Calculated properties

Q: What does r2SCAN+rVV10 give for the reaction aniline → NHPh* + H* (by N-H scission, on the surface's metal atoms) on Mo(110) with a (2×1) overlayer of 0.5 ML O in threefold hollow sites (1.12 nm² cell)?
A: The Bader charge of the reacting Mo atom at the transition state is 0.53 e, the Bader charge of the reacting N atom at the transition state is -1.16 e and the Bader charge of the reacting H atom at the transition state is 0.03 e.

Q: What does transition-state theory on r2SCAN+rVV10 give for MoO2Cl2 adsorbed on a full inhibitor layer of ethanol (bound by EtOH → C2H5O* + ½ H2; 4.2 per nm²), less one molecule per cell, on bare platinum(111) (1.67 nm² cell) (remark: not checked against measurements; with estimated vibrations)?
A: The Arrhenius activation energy of molecular desorption (400 °C) is 0.98 eV, the log10 of the prefactor of molecular desorption in s⁻¹ (400 °C) is 16.9, the log10 of the rate constant of molecular desorption in s⁻¹ (250 °C) is 7.4, the log10 of the rate constant of molecular desorption in s⁻¹ (400 °C) is 9.5 and the log10 of the rate constant of molecular desorption in s⁻¹ (550 °C) is 10.9.

Task: estimate the r2SCAN+rVV10 result for wurtzite GaN with In on 33.3% of the cation sites ((0001) film at -3% biaxial strain, one quasi-random Ga32In16N48 cell, uniform polarization reversal through the layered hexagonal structure).
Answer: mean travel of the anions relative to the cations 1.436 Å and effective charge of an anion over its travel -2.88 e

Task: estimate the ωB97M-V/C-PCM//B3LYP-D4 result for aqueous-phase Si–O bond scission in the SiO2 model cluster Si(OSiH3)2F-OSiH3 by H2O with the assistance of F⁻ (3 further explicit waters, etchant at 1 mol/L, associative path) (remark: this method missed its lab check).
Answer: Gibbs energy barrier at 25 °C (largest rise from the reactants or any minimum reached first) 48.4 kJ/mol and log10 of the Eyring rate per bond in s⁻¹ (25 °C, 1 mol/L of etchant) 4.3

Task: estimate the r2SCAN+rVV10 result for one triplet O2 molecule in hydrogenated amorphous silicon carbonitride (a-SiCN:H, 39 at.% H, Si36N22C28H54 cell) (at one cell's bottleneck, centred 2.04 Å from the nearest atom of the undisturbed glass, closest contact O to H 2.20 Å) (remark: the glass is a bond-switching model; the search can miss sites where the gas takes an electron or reacts).
Answer: length of the hop over the barrier 4.8 Å, largest net move of an atom of the glass in the hop over the barrier 0.5 Å, barrier of that single hop from its shallower side (at coarser settings) 0.37 eV and barrier of that single hop from its deeper side (at coarser settings) 0.37 eV

Task: estimate the PBE0-D3(BJ) result for the gas-phase reaction Mo3F15 → 3 MoF5 (remark: not checked against measurements; a ground state's spin is unsure).
Answer: dissociation enthalpy at 298 K 219.9 kJ/mol and reaction entropy at 298 K and 1 bar 392 J/(mol K)

Q: What does DD-PBE0 on HSE06 geometries give for a gold atom occupying a silicon lattice site in beta-Si3N4 (charge 0, spin 1/2, about C1 symmetry, nucleus: Si with 4 N at 1.69 to 1.74 Å, 1.69 Å from the atom with the most spin, the higher in isotropic coupling's size of 2 such) (remark: the ground state is unsure)?
A: The net spin on the atom (in its Voronoi cell) is 0.006 electrons.

Q: What does HSE06 on r2SCAN geometries give for a Zn atom (bonded to 4 O; to 5 O without the defect; 2.74 Å from the defect) at interstitial H (charge -1; as H on metal; nearest metals Zn at 1.7 Å, Zn at 1.8 Å, In at 2.7 Å, Zn at 2.7 Å and Zn at 2.9 Å) in a-In-Zn-O (cation ratio In:Zn = 1:3) (remark: such values missed their lab check; a learned potential made the glass; usually not the lowest form at this charge; the sign means little, as η is near 1)?
A: The quadrupole coupling C_Q of ⁶⁷Zn is 26.6 MHz.

Q: What does r2SCAN with semicore states give for an O atom (bonded to 1 In and 2 Ga at 1.83 to 2.14 Å) in amorphous In-Ga oxide (In:Ga = 3:1) (defect-free, quenched sample 4) (remark: such values missed their lab check; a learned potential made the glass)?
A: The quadrupole coupling C_Q of ¹⁷O is 5.15 MHz.

Task: estimate the rev-vdW-DF2//r2SCAN+rVV10 result for the reaction Sn* + 4 F* + Sn(acac)2(g) → Sn vacancy + SnF3(acac)(g) + SnF(acac)(g) at a top Sn atom (originally bonded to 5 O and 1 F) on rutile-structured SnO2(110) after surface fluorination to 9.3 F/nm² (1.29 nm² cell) (remark: r2SCAN+rVV10 missed its lab check on which materials etch; sensitive to the slab's thickness).
Answer: overall reaction energy per atom removed 4.06 eV

Task: estimate the rev-vdW-DF2//r2SCAN+rVV10 result for a rearranged F-bearing amorphous HfO2 surface in which 3.3 O atoms per nm² have each been replaced by 2 F (1.20 nm² cell) (remark: a rebuilt layer, which a real surface needn't reach; one patch of a glass that a learned potential made; the slab may be too thin).
Answer: shift of the vacuum level from the unmodified surface (against the potential deep in the slab) 0.47 eV

Task: estimate the RPBE result for (21-31) twin in hcp Ru doped with Al at the boundary (one solute atom per 0.93 nm²) (remark: the same calculation in r2SCAN missed its lab check).
Answer: segregation energy from a substitutional site in bulk Ru (negative if bound) (most stable site) -0.56 eV

Q: What does transition-state theory with Eckart tunneling on PBE0-D3(BJ)//ωB97X-D3(BJ) give for the gas-phase reaction CoCp(CO)2 + SiCl(OSiH3)3 → CoCl(CO)2 + Si(OSiH3)3(cyclo[CHCHCHCHCH]) (second reactant: a molecular model of a chloride; surface modeled: silica) (remark: not checked against measurements; needs a change of spin, so may be far slower)?
A: The log10 of the rate constant in cm³ molecule⁻¹ s⁻¹ (100 °C, triplet path, high-pressure limit) is -36.6, the log10 of the rate constant in cm³ molecule⁻¹ s⁻¹ (200 °C, triplet path, high-pressure limit) is -32.3, the log10 of the rate constant in cm³ molecule⁻¹ s⁻¹ (300 °C, triplet path, high-pressure limit) is -29.5 and the log10 of the rate constant in cm³ molecule⁻¹ s⁻¹ (400 °C, triplet path, high-pressure limit) is -27.4.

Q: What does HSE06 hybrid DFT give for a Si₂Ge≡Si• defect at the SiO2/Si0.75Ge0.25(110) interface, Si0.75Ge0.25 pseudomorphic to Si (0.9 Å into the Si0.75Ge0.25 from interface 2) (remark: one site in one model; this method failed its lab check on Si and SiC)?
A: The effective correlation energy U (charge 0) is 0.93 eV.

Q: What does r2SCAN+rVV10 give for the reaction OH* + EtSH → SEt* + H2O (surface group's replacement) on amorphous SiO2 with 4.1 OH groups per square nanometer (1.45 nm² cell) (remark: one patch of a glass that a learned potential made)?
A: The length of the new Si-S bond in the product is 2.10 Å and the length of the new H-O bond in the product is 0.98 Å.

Q: What does RPBE give for CH3 adsorbed on bare Cu(111) (coverage 1.14 per nm², intact)?
A: The shortest bond from adsorbate C to surface Cu is 2.28 Å.

Task: estimate the ωB97X-D3(BJ) result for gaseous PHCl⁻ (singlet, anion of: chlorohydridophosphorus).
Answer: P-H distance 1.426 Å, P-Cl distance 2.179 Å and Cl-P-H angle 93 degrees

Task: estimate the r2SCAN+rVV10 result for single Al atom on freestanding 1T-PtS2 monolayer with one S vacancy in the top S layer (remark: this method missed its lab check; may not be converged).
Answer: energy relative to the free atom (at the transition state for passing through) -1.96 eV, energy relative to bulk Al (at the transition state for passing through) 1.77 eV and energy relative to an adatom on the pristine sheet (at the transition state for passing through) -0.12 eV

Task: estimate the transition-state theory on HSE06-D3(BJ)//r2SCAN+rVV10 result for the etch step (*Ge)2(*GeH)SiF + HF(g) → (*Ge)(*GeH)SiF2 + *GeH (HF breaking the Si-Ge back bond; Ge in place of three of the site's Si neighbours) on (2×1)-reconstructed Si(100) carrying one H on every dimer atom (1.18 nm² cell) (remark: r2SCAN+rVV10 missed its lab check on barriers).
Answer: log10 of the rate of crossing the barrier in s⁻¹ (from the gas at 1 Torr, per free site, 25 °C) -18.1, log10 of the rate of crossing the barrier in s⁻¹ (from the gas at 1 Torr, per free site, 250 °C) -9.1, log10 of the rate of crossing the barrier in s⁻¹ (from the gas at 1 Torr, per free site, 600 °C) -4.2, log10 of the rate constant of crossing the barrier in s⁻¹ (from the adsorbed state, 25 °C) -13.4, log10 of the rate constant of crossing the barrier in s⁻¹ (from the adsorbed state, 250 °C) -2.4 and log10 of the rate constant of crossing the barrier in s⁻¹ (from the adsorbed state, 600 °C) 3.4

Task: estimate the r2SCAN meta-GGA result for a Zn atom (bonded to 4 O; 3.34 Å from the defect) at interstitial H (charge -1; as H on metal; nearest metals Zn at 1.7 Å, Ga at 1.8 Å, Ga at 3.0 Å, Zn at 3.3 Å and Ga at 3.3 Å) in amorphous InGaZnO4 (cooled at 3 K/ps) (remark: such values missed their lab check; a learned potential made the glass; usually not the lowest form at this charge; includes a lasting rearrangement of the glass).
Answer: quadrupole coupling C_Q of ⁶⁷Zn 22.9 MHz and field-gradient asymmetry η 0.63

Task: estimate the r2SCAN meta-GGA result for an O atom (bonded to 3 Ga; 3.82 Å from the defect) at an O vacancy holding one H (charge -1; as H on metal; the missing O was bonded to 4 Ga; nearest metals Ga at 1.2 Å, Ga at 1.5 Å, Ga at 3.2 Å, Ga at 3.4 Å and Ga at 3.4 Å) in amorphous Ga2O3 (remark: not checked against measurements; a learned potential made the glass; metals trap two of the electrons, and in HSE06 such forms are almost never as stable as charge +1; without the cell's charged background, about 0.2 eV higher per unit of positive charge; with the core hole its sign may differ).
Answer: initial-state O 1s binding-energy shift (relative to its element's mean in the defect-free film) 0.50 eV and initial-state O 1s binding-energy shift (relative to the same atom without the defect) -0.02 eV

Q: What does ωB97X-D3(BJ) give for the reactant complex of the gas-phase oxidative addition Mo(CH2CHCH2)Cp(CO) + SiH2Cl2 → MoH(CH2CHCH2)(SiHCl2)Cp(CO) (singlet)?
A: The entropy at 298 K and 1 bar relative to the separated reactants is -176.8 J/(mol K), the Mo-Cl distance (additional bond between the two reactants) is 2.59 Å, the Mo-Cl Mayer bond order (additional bond between the two reactants) is 0.38 and the total Hirshfeld charge on the first reactant's atoms is -0.10 e.

Q: What does ωB97X-D3(BJ) give for gaseous B(SMe)3⁺ (doublet, cation of: tris(methanethiolato)borane)?
A: The Hirshfeld charge on the B atom is 0.03 e, the least positive Hirshfeld charge on one methanethiolato ligand is 0.20 e, the most positive Hirshfeld charge on one methanethiolato ligand is 0.57 e, the Hirshfeld spin population on the B atom is -0.01, the lowest Hirshfeld spin population on one methanethiolato ligand is 0.11 and the highest Hirshfeld spin population on one methanethiolato ligand is 0.80.

Task: estimate the PBEsol on r2SCAN+rVV10 geometries result for a substrate-free ZrO2 film 5 cation layers thick, cut parallel to the (111) plane of the non-polar Pbcn crystal (indexed on a 5.0 × 5.6 × 5.2 Å cell, with 4 H2O taken up on each face per 48 Å² cell) (remark: not checked against measurements).
Answer: energy of the crystal that it was cut from relative to the bulk monoclinic (P21/c) phase 159.5 meV per cation

Task: estimate the ωB97X-D3(BJ) result for the pre-reaction complex in the gas-phase reaction of HfCl4 with cyclo[OSiH2OSiH2OSiH2] to give Hf(OSiH2OSiH2OSiH2Cl)Cl3 (singlet; second reactant: a molecular model of a siloxane ring of three Si; surface modeled: silica).
Answer: Hf-Cl distance (bond that the reaction breaks) 2.35 Å, Hf-Cl Mayer bond order (bond that the reaction breaks) 1.04, Si-O distance (bond that the reaction breaks) 1.70 Å, Si-O Mayer bond order (bond that the reaction breaks) 0.88, Hf-O distance (bond that the reaction forms) 2.34 Å and Hf-O Mayer bond order (bond that the reaction forms) 0.28

Task: estimate the ωB97M(2)//PBE0-D3(BJ) result for the gas-phase reaction SnH3(OiPr) → SnH3(OH) + propene (remark: not checked against measurements).
Answer: activation enthalpy at 298 K (one step) 251.9 kJ/mol

Task: estimate the PBEsol ΔSCF on r2SCAN geometries result for a defect pair of interstitial oxygen and an interstitial hydrogen atom in HfZrO4 (No. 7) (polar orthorhombic phase, Hf and Zr in alternate (001) planes, charge -3, atom: Hf with 8 O at 2.07 to 2.35 Å, 2.1 Å from the defect) (remark: such values missed their lab check, which had only other elements; the frozen core may make Hf's shifts 10 to 20% too large).
Answer: core-level Hf 4f binding-energy shift (relative to the perfect crystal) -0.71 eV

Task: estimate the r2SCAN+rVV10 result for substitutional niobium at the Hf site in the 180° polarization domain wall lying on (010) in Pca2_1 HfO2 (with the tetragonal pattern kept and the polar layers in register, charge +1, defect at (0, 0, 0) of the non-polar parent's cell, one defect per 53 Å² of wall, wall moving with oxygen staying in its cation tetrahedron) (remark: not checked against measurements; uncorrected for its images' field, which can attract the wall).
Answer: barrier for the wall to step through the defect (easier direction) 0.341 eV, barrier for the wall to step through the defect (harder direction) 0.384 eV, highest overall climb for the wall to pass the defect (easier direction) 0.499 eV and highest overall climb for the wall to pass the defect (harder direction) 0.500 eV

Task: estimate the scalar-relativistic ωB97M-V result for an isolated pair of neutral He and O atoms (lowest electronic state found, relative to the separate atoms) (remark: not checked against measurements).
Answer: interaction energy (0.6 Å apart) 17.37 eV, interaction energy (0.7 Å apart) 8.827 eV, interaction energy (0.8 Å apart) 5.037 eV, interaction energy (0.9 Å apart) 3.384 eV, interaction energy (1 Å apart) 2.674 eV and interaction energy (1.1 Å apart) 2.381 eV

Task: estimate the HSE06 hybrid DFT result for polar Pca2₁ Hf0.5Zr0.5O2 containing Sr on 6.25% of cation sites together with compensating O-site vacancies on 3.12% of O sites (stress-free, one quasi-random Hf15Zr15Sr2O62 cell, single domain, axis 1 the long one and 3 along the polarization as counted from fluorite) (remark: not checked against measurements).
Answer: elastic constant C11 331 GPa, elastic constant C22 358 GPa, elastic constant C33 366 GPa, elastic constant C23 117 GPa, elastic constant C13 101 GPa and elastic constant C12 127 GPa

Task: estimate the r2SCAN + transition-state theory with a kT/h prefactor result for nitrogen vacancy near the Si2N2O/Si(001) interface (4.3 Å into the amorphous Si2N2O from interface 1, total charge +1, reaction: among the atoms of the N vacancy + H2, a step that breaks Si-Si and H-H and forms N-Si, Si-H, Si-H and Si-H) (remark: one path at one site in one model; a more direct path may be much lower; the H2 is bound to the site; not checked against measurements).
Answer: log10 of the zero-point-corrected reverse rate per second (at 125 °C) 1.2 and log10 of the zero-point-corrected reverse rate per second (at 400 °C) 6.2

Task: estimate the harmonic transition-state theory on RPBE//rev-vdW-DF2 result for the H-transfer step from adsorbed RhH(PF3)3 to the Rh(111) surface, RhH(PF3)3* → Rh(PF3)3* + H*.
Answer: log10 of the forward rate constant in s⁻¹ (200 °C) 12.9, log10 of the forward rate constant in s⁻¹ (300 °C) 12.9 and log10 of the forward rate constant in s⁻¹ (400 °C) 12.9